Crystal	Space group	Case	Method	Result
Sr2GdMoO6	P21/c	-	HSE06	theoretical Eg 1.55 eV
C2H8Li2N8O8	C2/c, no. 15	-	r²SCAN + spin-orbit coupling	spin-orbit-induced spin splitting in the valence band 0.00 meV; coefficient α of the SOC-induced valence-band spin splitting 0.00 eV Å; SOC-induced conduction-band spin splitting 0.00 meV; conduction band spin splitting parameter αc 0.00 eV Å
La3PdSn3	C2/m	119Sn Mössbauer spectrum	r2SCAN	average Mössbauer isomer shift (IS) referenced to CaSnO3 or SnO2 1.91 mm/s
Ti10Si3As3	P-62m, no. 189	-	r2SCAN	reflectance dip wavelength 610 nm; reflectivity at the dip 49 %